{"formula": "gas-phase dissociative ionization e⁻ + SiMe3(nPr) → SiMe2(nPr)⁺ + CH3 + 2 e⁻", "xc": "r²SCAN-D4//ωB97X-D3(BJ)", "remark": "not checked against measurements", "thermodynamic energy threshold E_thr at 0 K [eV]": 9.73}
{"formula": "PF₃⁻ formation from Ni(CO)₃(PF₃) by gas-phase DEA with loss of neutral Ni(CO)₃", "xc": "PBE0-D3(BJ)//ωB97X-D3(BJ)", "remark": "not checked against measurements", "thermodynamic energy threshold E_thr at 0 K [eV]": 1.35}
{"formula": "electron-impact fragmentation of NbF₃ gas into the cation NbF₂⁺ and the atomic anion F⁻", "xc": "CCSD(T)//ωB97X-D3(BJ)", "remark": "not checked against measurements; a ground state's spin is unsure", "thermodynamic energy threshold E_thr at 0 K [eV]": 10.48}
{"formula": "gas-phase dissociative electron attachment e⁻ + MoO2Cl(OEt) → MoO2(OEt)⁻ + Cl", "xc": "ωB97M-V//ωB97X-D3(BJ)", "remark": "not checked against measurements", "thermodynamic energy threshold E_thr at 0 K [eV]": 2.29}
{"formula": "gas-phase dissociative electron attachment e⁻ + FNO2 → FNO⁻ (much stretched) + O", "xc": "CCSD(T)//ωB97X-D3(BJ)", "remark": "not checked against measurements", "thermodynamic energy threshold E_thr at 0 K [eV]": 1.55}
{"formula": "the gas-phase ion-pair formation e⁻ + SiCl2(NEtMe) → SiCl(NEtMe)⁺ + Cl⁻ + e⁻", "xc": "B2GP-PLYP-D3(BJ)//ωB97X-D3(BJ)", "remark": "not checked against measurements", "thermodynamic energy threshold E_thr at 0 K [eV]": 7.49}
{"formula": "dissociative electron ionisation of an isolated GeFI₃ molecule into GeFI₂⁺, atomic iodine and 2 outgoing electrons", "xc": "B2GP-PLYP-D3(BJ)//ωB97X-D3(BJ)", "remark": "not checked against measurements", "thermodynamic energy threshold E_thr at 0 K [eV]": 10.45}
{"formula": "dissociative electron ionisation of an isolated CHF₂CH₂ molecule into CHF₂⁺, neutral CH₂ and 2 outgoing electrons", "case": "parent molecule: 2,2-difluoroethyl radical", "xc": "ωB97M-V//ωB97X-D3(BJ)", "remark": "not checked against measurements", "thermodynamic energy threshold E_thr at 0 K [eV]": 13.01}
{"formula": "dissociative attachment of a free electron to TiF₃Cl (gas phase, products TiF₂Cl⁻ and F)", "xc": "ωB97M-V//ωB97X-D3(BJ)", "remark": "not checked against measurements; a ground state's spin is unsure", "thermodynamic energy threshold E_thr at 0 K [eV]": 3.98}
{"formula": "gas-phase DEA channel WOCl₄(OH₂) + e⁻ → WOCl₄⁻ + H₂O", "xc": "r²SCAN-D4//ωB97X-D3(BJ)", "remark": "not checked against measurements", "thermodynamic energy threshold E_thr at 0 K [eV]": -2.76}
{"formula": "gas-phase ion-pair formation e⁻ + SnH2(OMe) → SnH2⁻ + OCH3⁺ (rearranged) + e⁻", "xc": "PBE0-D3(BJ)//ωB97X-D3(BJ)", "remark": "not checked against measurements", "thermodynamic energy threshold E_thr at 0 K [eV]": 8.23}
{"formula": "formation of the SiF₂⁺/SH⁻ ion pair in electron collisions with free SiF₂(SH) molecules", "xc": "B2GP-PLYP-D3(BJ)//ωB97X-D3(BJ)", "remark": "not checked against measurements", "thermodynamic energy threshold E_thr at 0 K [eV]": 10.23}
{"formula": "gas-phase dissociative ionization e⁻ + InEtCl → InCl + C2H5⁺ + 2 e⁻", "xc": "r²SCAN-D4//ωB97X-D3(BJ)", "remark": "not checked against measurements", "thermodynamic energy threshold E_thr at 0 K [eV]": 8.72}
{"formula": "gas-phase dissociative electron attachment e⁻ + Hf(NMe2)(OMe) → Hf(OMe) + NMe2⁻", "xc": "r²SCAN-D4//ωB97X-D3(BJ)", "remark": "not checked against measurements", "thermodynamic energy threshold E_thr at 0 K [eV]": 3.18}
{"formula": "gas-phase ion-pair formation e⁻ + Hf(EtCp) → Hf⁺ + EtCp⁻ + e⁻", "xc": "B2GP-PLYP-D3(BJ)//ωB97X-D3(BJ)", "remark": "not checked against measurements; spin-contaminated; an atom's spin-orbit lowering may be too small", "thermodynamic energy threshold E_thr at 0 K [eV]": 9.05}
{"formula": "dissociative attachment of a free electron to GeH₃F (gas phase, products GeH₃⁻ and F)", "xc": "ωB97M-V//ωB97X-D3(BJ)", "remark": "not checked against measurements", "thermodynamic energy threshold E_thr at 0 K [eV]": 3.69}
{"formula": "dissociative electron ionisation of an isolated MoF₅Cl molecule into MoF₅⁺, atomic chlorine and 2 outgoing electrons", "xc": "B2GP-PLYP-D3(BJ)//ωB97X-D3(BJ)", "remark": "not checked against measurements", "thermodynamic energy threshold E_thr at 0 K [eV]": 12.13}
{"formula": "dissociative attachment of a free electron to C₂F₃Br (gas phase, products CFBrCF⁻ and F)", "case": "parent molecule: bromotrifluoroethylene", "xc": "B2GP-PLYP-D3(BJ)//ωB97X-D3(BJ)", "remark": "not checked against measurements", "thermodynamic energy threshold E_thr at 0 K [eV]": 2.78}
{"formula": "the gas-phase dissociative ionization e⁻ + TaF(OH) → Ta(OH)⁺ + F + 2 e⁻", "xc": "CCSD(T)//ωB97X-D3(BJ)", "remark": "not checked against measurements; a ground state's spin is unsure", "thermodynamic energy threshold E_thr at 0 K [eV]": 13.56}
{"formula": "ionizing collision of an electron with a free BaO molecule yielding Ba + O⁺ + 2e", "xc": "CCSD(T)//ωB97X-D3(BJ)", "remark": "not checked against measurements", "thermodynamic energy threshold E_thr at 0 K [eV]": 19.05}
{"formula": "gas-phase dissociative ionization e⁻ + ZnH(OEt) → ZnH + OEt⁺ (rearranged) + 2 e⁻", "xc": "CCSD(T)//ωB97X-D3(BJ)", "remark": "not checked against measurements", "thermodynamic energy threshold E_thr at 0 K [eV]": 10.25}
{"formula": "the gas-phase ion-pair formation e⁻ + AlCl2(NMe3) → AlCl2⁻ + NMe3⁺ + e⁻", "xc": "B2GP-PLYP-D3(BJ)//ωB97X-D3(BJ)", "remark": "not checked against measurements", "thermodynamic energy threshold E_thr at 0 K [eV]": 6.89}
{"formula": "gas-phase dissociative ionization e⁻ + ZnCpCl → ZnCl⁺ + Cp + 2 e⁻", "xc": "PBE0-D3(BJ)//ωB97X-D3(BJ)", "remark": "not checked against measurements", "thermodynamic energy threshold E_thr at 0 K [eV]": 11.78}
{"formula": "dissociative electron ionisation of an isolated WOF₂ molecule into WOF⁺, atomic fluorine and 2 outgoing electrons", "xc": "B2GP-PLYP-D3(BJ)//ωB97X-D3(BJ)", "remark": "not checked against measurements", "thermodynamic energy threshold E_thr at 0 K [eV]": 14.88}
{"formula": "gas-phase ion-pair formation e⁻ + Ru(acac)(CO) → Ru(CO)⁺ + acac⁻ + e⁻", "case": "acac: acetylacetonato", "xc": "ωB97M-V//ωB97X-D3(BJ)", "remark": "not checked against measurements", "thermodynamic energy threshold E_thr at 0 K [eV]": 8.50}
{"formula": "electron-impact fragmentation of GaCl₂(NSi₂H₆) gas into the cation GaCl(NSi₂H₆)⁺ and the atomic anion Cl⁻", "xc": "ωB97M-V//ωB97X-D3(BJ)", "remark": "not checked against measurements", "thermodynamic energy threshold E_thr at 0 K [eV]": 7.98}
{"formula": "electron-impact fragmentation of NI₃ gas into the cation NI₂⁺ and the atomic anion I⁻", "xc": "PBE0-D3(BJ)//ωB97X-D3(BJ)", "remark": "not checked against measurements; a ground state's spin is unsure", "thermodynamic energy threshold E_thr at 0 K [eV]": 6.75}
{"formula": "gas-phase dissociative electron attachment e⁻ + ZnMeI → ZnMe + I⁻", "xc": "B2GP-PLYP-D3(BJ)//ωB97X-D3(BJ)", "remark": "not checked against measurements", "thermodynamic energy threshold E_thr at 0 K [eV]": 0.54}
{"formula": "dissociative attachment of a free electron to PFBr₂ (gas phase, products PFBr⁻ and Br)", "xc": "PBE0-D3(BJ)//ωB97X-D3(BJ)", "remark": "not checked against measurements", "thermodynamic energy threshold E_thr at 0 K [eV]": 1.55}
{"formula": "gas-phase dissociative electron attachment e⁻ + InMe2Cl → InMeCl + CH3⁻", "xc": "PBE0-D3(BJ)//ωB97X-D3(BJ)", "remark": "not checked against measurements", "thermodynamic energy threshold E_thr at 0 K [eV]": 2.63}
{"formula": "electron-impact dissociative attachment of SiCl₂I₂ gas forming SiCl₂I and I⁻", "xc": "B2GP-PLYP-D3(BJ)//ωB97X-D3(BJ)", "remark": "not checked against measurements", "thermodynamic energy threshold E_thr at 0 K [eV]": 0.06}
{"formula": "dissociative attachment of a free electron to NbCl₅(CO) (gas phase, products NbCl₄(CO)⁻ and Cl)", "xc": "ωB97M-V//ωB97X-D3(BJ)", "remark": "not checked against measurements", "thermodynamic energy threshold E_thr at 0 K [eV]": -0.36}